DFT results

[vdW-DF3-opt2] RbPb₂I₄Br in I4/mcm, no. 140: volume = 36.7 Å³ per atom
[r²SCAN] Mn2SbTe in P-6m2: volume = 23.4 Å³ per atom